Calculated properties

Formula & Symmetry & Theory & Remark & Theoretical smallest direct gap [eV] \\
\hline
AlFeNd$_{2}$O$_{6}$ & #14 & HSE06 & 4f levels left out & 3.80 \\